According to r2SCAN, CaPdGa2Pb (I4mm) (remark: without LO-TO splitting) has a highest optical phonon frequency at Γ of 189 cm⁻¹.
At the r2SCAN level, Ga7P5Sb2 (R3m) (remark: without LO-TO splitting) shows a highest optical phonon frequency at Γ of 380 cm⁻¹.
According to HSE06, NaYW2O8 (I-4) (remark: without LO-TO splitting) has a highest optical phonon frequency at Γ of 947 cm⁻¹.
At the GAM level, In5AlP4Sb2 (P3m1) (-1.5% uniaxial strain along [1-100]) (remark: without LO-TO splitting) shows a highest optical phonon frequency at Γ of 411 cm⁻¹.
According to PBEsol, Ti (P6/mmm) (-2.4% uniaxial strain along [1-100]) (remark: without LO-TO splitting) has a highest optical phonon frequency at Γ of 225 cm⁻¹.
According to MEAM (force field), CrMn2Ni (P4/mmm) (remark: without LO-TO splitting) has a highest optical phonon frequency at Γ of 288 cm⁻¹.
At the HSEsol level, Heusler YPd2Sn (remark: without LO-TO splitting) shows a highest optical phonon frequency at Γ of 178 cm⁻¹.
According to HSE06, MgZr3P (Pm-3m) (remark: without LO-TO splitting) has a highest optical phonon frequency at Γ of 516 cm⁻¹.
At the r²SCAN+D3(BJ)-ATM level, CsSbCl6 (R-3) (-1.2% biaxial strain in the (0001) plane) (remark: without LO-TO splitting) shows a highest optical phonon frequency at Γ of 328 cm⁻¹.
At the r2SCAN level, CdHgZn6S8 (P3m1) (remark: without LO-TO splitting) shows a highest optical phonon frequency at Γ of 346 cm⁻¹.
At the r2SCAN level, Co5Pd (P-3m1) (at 10 gigapascals) (remark: without LO-TO splitting) shows a highest optical phonon frequency at Γ of 304 cm⁻¹.
At the PBEsol level, Zr2Si2TeSe (P4mm) (+2% biaxial strain in the (110) plane, other dimensions held) (remark: without LO-TO splitting) shows a highest optical phonon frequency at Γ of 328 cm⁻¹.
According to PET-OMat-S (machine-learned potential), PdSn (P63/mmc) (remark: without LO-TO splitting) has a highest optical phonon frequency at Γ of 200 cm⁻¹.
According to rVV10, AsF3 (Pna21) (remark: without LO-TO splitting) has a highest optical phonon frequency at Γ of 643 cm⁻¹.
At the PET-OMAD-S (machine-learned potential) level, Ag2ZnSiSSe3 (Cm) (-2.4% biaxial strain in the (100) plane) (remark: without LO-TO splitting) shows a highest optical phonon frequency at Γ of 475 cm⁻¹.
According to r2SCAN, KLi2F3 (Immm) (remark: without LO-TO splitting) has a highest optical phonon frequency at Γ of 490 cm⁻¹.